DFT results

When SiH$_{4}$ on CH$_{3}$-covered, Si-terminated TaSi$_{2}$(10$\bar{1}$2) (CH$_{3}$ coverage 7.9 nm⁻²) (1.53 nm² cell) is calculated with rev-vdW-DF2 (remark: this method missed its lab check on clean surfaces; the surface itself rearranges; the layer rearranges into a higher form than its reference, and a lower one may exist; it may split as it lands; the layer has a lower arrangement that the search missed), the ΔE$_{ads}$ (negative for stable adsorption) is -0.81 eV.
When the reaction In-O + H2S → In-SH + H-O of one molecule with one In-O bond in amorphous InGaZnO$_{4}$ network (lowest found in a search over such bonds) is calculated with PBE0-D3(BJ) on r2SCAN+rVV10 geometries (remark: the same calculation in r2SCAN+rVV10 missed its lab check on reaction energies; a learned potential made the glass; the search is unsure in glasses with a metal; the attacked bond doesn't fully break), the energy of reaction from the separated gas molecule and glass, negative when energetically favored is -0.60 eV.
When an In atom (bonded to 5 O; 3.83 Å from the defect) at an O vacancy holding one H (charge +1; as H on metal; the missing O was bonded to 1 In and 2 Zn; nearest metals Zn at 1.8 Å, Zn at 1.9 Å, In at 2.4 Å, In at 3.4 Å and Zn at 3.5 Å) in amorphous In-Zn-O with In:Zn = 1:1 is calculated with LAK on r2SCAN geometries (remark: such values missed their lab check, which had only other elements; a learned potential made the glass), the ¹¹⁵In NQCC (C_Q) is 174 MHz.
We ran r2SCAN on r2SCAN+rVV10 geometries on an unsupported 8-cation-layer Hf$_{0.5}$Zr$_{0.5}$O$_{2}$ (100) slab cleaved from the tetragonal P42/nmc phase (indexed on a 3.6 × 3.6 × 5.2 Å cell, Hf and Zr in alternate planes, with 3 × (O added as a peroxide) on each face per 37 Å² cell) (remark: not checked against measurements) and found that its total energy of the corresponding bulk phase relative to the bulk m-phase (P21/c) is 113.7 meV per cation.
We ran harmonic transition-state theory on RPBE//rev-vdW-DF2 on CC(O)CO* → CCO* + CO* on Ir(100) and found that its log10 of the forward rate constant in s⁻¹ at 200 °C is 12.0, its log10 of the forward rate constant in s⁻¹ at 300 °C is 12.3, its log10 of the forward rate constant in s⁻¹ at 400 °C is 12.4 and its base-10 logarithm of the per-site reverse rate constant in s⁻¹ at 300 °C and unit coverages is -3.2.
We ran harmonic transition-state theory on RPBE//rev-vdW-DF2 on HCOOH* → HCOO* + H* on EtCp-precovered Rh(111) (1.9 EtCp/nm²) (1.57 nm² cell) (remark: the reactant is unbound in this method, so this means little) and found that its log10 of the forward rate constant in s⁻¹ at 200 °C is 12.3, its log10 of the forward rate constant in s⁻¹ at 300 °C is 12.5 and its log10 of the forward rate constant in s⁻¹ at 400 °C is 12.6.
We ran r2SCAN-D4/SMD//B3LYP-D4 on hydrolysis of the Al–N bond in the AlN cluster model Al(NH$_{2}$)$_{2}$(NH$_{3}$)-NHAl(NH$_{2}$)$_{2}$(NH$_{3}$) by H2O in aqueous solution (3 further explicit waters, in pure water, hydrolysis) (remark: this method missed its lab check; the metal has fewer neighbors than in many solids, so may react far more easily than its film; the metal may hold too few waters; ωB97M-V's barriers on metals are below measured ones; forms with a further bridge, which can be much lower, were left out) and found that its Gibbs free energy barrier at 25 °C (largest rise from the reactants or any preceding minimum) is 33.5 kJ/mol and its base-10 logarithm of the per-bond Eyring rate (s⁻¹) in neat water at 25 °C is 6.9.
When H$_{2}$O$_{2}$ oxidation of the Si-Si bond in SiH$_{3}$-SiH$_{3}$, a cluster model of silicon, in water (no further explicit waters, etchant at 1 mol/L, one-step oxidation) is calculated with r2SCAN-D4/SMD//B3LYP-D4 (remark: this method missed its lab check; the change with temperature is unreliable; another saddle is lower in this method), the log10 of the reaction rate per bond in 1/s from the Eyring equation at 80 °C with 1 M etchant is -10.7.
When iridium substituting for titanium (Ir$_{\mathrm{Ti}}$) in tetragonal Ti$_{2}$CN [I4$_{1}$/amd] (an ordered alloy) is calculated with r2SCAN (remark: not checked against measurements), the defect formation energy of dissolved Ir, chemical potentials fixed by bulk Ir and bulk Ti is 5.26 eV.
We ran r2SCAN on a hafnium–magnesium defect pair (Hf$_{\mathrm{Zr}}$–Mg$_{\mathrm{Zr}}$) in monoclinic ZrO$_{2}$ [P2$_{1}$/c] (charge 0, atom: O with 1 O at 1.49 Å, 1 Mg at 2.06 Å and 1 Zr at 2.22 Å, 2.1 Å from the defect) and found that its ground-state Bader charge of O is -0.75 e and its Δq$_{Bader}$(O) relative to the pristine bulk is 0.55 e.
When an O vacancy near the interface of orthorhombic Hf0.5Zr0.5O2(100) on amorphous SiO2 (1.8 Å into the orthorhombic Hf0.5Zr0.5O2 from interface 1) is calculated with TASK (remark: one site in one model; one charge is only metastable; the defect moves or rebonds away from this site; the same calculation in HSE06 missed its lab check), the (+2/+1) charge transition level above the VBM of orthorhombic Hf$_{0.5}$Zr$_{0.5}$O$_{2}$ is 5.52 eV.
We ran HSE06 on niobium substituting for aluminum (Nb$_{\mathrm{Al}}$) in cubic ordered In$_{0.25}$Al$_{0.75}$As [P$\bar{4}$3m] (an ordered alloy) and found that its emission linewidth at room temperature for electron capture by the +1 charge state is 0.22 eV.